Calculated properties

At the r2SCAN on HSE06 geometries level, a substitutional Cr dopant (CrSi) in Si-I (charge -1, spin 3/2, about C3v symmetry, nucleus: Si with 3 Si at 2.32 to 2.36 Å and 1 Cr at 2.43 Å, 2.43 Å from the atom with the most spin, mean of 3 alike) (remark: the isotropic part lacks core polarization) shows an isotropic ²⁹Si hyperfine coupling a of 56.8 MHz and an axial ²⁹Si hyperfine coupling b (A∥ = a + 2b) of 4.25 MHz.

According to r2SCAN on r2SCAN+rVV10 geometries, an N atom (in H5N2, which has no bond to the surface; bonded to 2 H and N; donating an H bond to O) of reacted N2H4 (turned into H5N2 (with H from the slab, with no bond to the surface)) on O-terminated TiN(111) (1 ML of O on the sites of the next N layer, with H on one third of the O atoms) (adsorbed at an areal density of 1.08/nm²) (remark: an idealized termination; other products may be lower; the hole is probably overscreened in this small cell; a charge-transfer final state, so the main line may lie higher) has a Bader charge of N (with the core hole, counting its charge) of -0.96 e and an adsorbate's gain of Bader electrons with the core hole (which overstates the charge transfer) of 0.68.

According to r2SCAN + one-dimensional multiphonon theory with HSE06 coupling, an As dopant on a N site (AsN) in wurtzite GaN in No. 186 (total spin moment of 1 μB in the +1 charge state and 0 μB in the 0 charge state) (remark: near or past the s-wave limit, so it only shows fast capture; such values missed their lab check badly, and real capture can be far faster) has a direct multiphonon capture cross-section at 300 K (hole capture at charge 0) of 9e-15 cm².

At the PBEsol on r2SCAN+rVV10 geometries level, a substrate-free Hf0.5Zr0.5O2 film with a thickness of 6 cation layers, cut parallel to the (001) plane of the polar Pca21 crystal (polar axis along c, alternating Hf/Zr layers, uptake of 2 H2O per 26 Å² on each face, face polarity labels taken from the as-cut slab) (remark: not checked against measurements) shows an energy of the crystal that it was cut from relative to the bulk monoclinic (P21/c) phase of 55.8 meV per cation.

According to r2SCAN with HSE06 band edges + a hydrogenic model with r2SCAN's band mass, a Si dopant on a Zn site (SiZn) in B4 ZnO (remark: the host's gap may be too narrow) has a transition level above valence band (+2/+1) of 2.41 eV, a transition level below conduction band (+2/+1) of 0.13 eV, a transition level above valence band (+1/0) of 2.51 eV and a transition level below conduction band (+1/0) of 0.03 eV.

At the r²SCAN level, zinc at the Σ7 (21-30)[0001] symmetric tilt grain boundary in hcp ruthenium (one solute per 0.61 nm² of GB, occupying the most loosely packed Ru site) (remark: this method missed its lab check) shows a segregation energy from a substitutional site in bulk Ru (negative if bound) of -0.92 eV.

According to PBE0-D3(BJ), the gas-phase reaction S(NMe2) → S + NMe2 has a S-N distance to the leaving ligand in the reactant of 1.632 Å, a total Wiberg-Mayer bond order to the leaving ligand of 1.34, a relaxed force constant of the bond that breaks of 541 N/m, a Bader charge on the leaving ligand in the reactant of -0.31 e and an electronic dissociation energy to unrelaxed fragments of 331 kJ/mol.

According to harmonic transition-state theory on RPBE//rev-vdW-DF2, the reaction Rh(cod)(Cp)* + O* → Rh(cyclo[CCHCHCHCH])(cod)* + OH* on Rh(111) precovered with 5.1 O per nm² (1.57 nm² cell, cod: 1,5-cyclooctadiene) (remark: the barrier may be too high, as the path starts above the reactants' lowest state; a lower path, on which other bonds change too, may exist; may be too fast, as any rise to the separated fragments isn't counted) has a log10 of the forward rate constant in s⁻¹ (200 °C, per site at unit coverages) of 1.6, a log10 of the forward rate constant in s⁻¹ (300 °C, per site at unit coverages) of 3.5 and a log10 of the forward rate constant in s⁻¹ (400 °C, per site at unit coverages) of 4.9.